First-principles data

r2SCAN ΔSCF predicts that the silver–chlorine complex (Ag_Zn–Cl_S) in zinc-blende ZnS (F-43m) (charge 0, atom: Ag with 3 S at 2.44 Å and 1 Cl at 2.83 Å, part of the defect) (remark: such values missed their lab check, which had only other elements) has an Ag 3d core-level shift with respect to Ag_Zn in the -1 charge state of 0.70 eV, an initial-state term of ΔEB(Ag 3d) (reference: Ag on the Zn site, defect charge -1) of 0.58 eV and a core-hole screening contribution to the Ag 3d binding-energy shift with respect to substitutional Ag_Zn with charge -1 of 0.12 eV.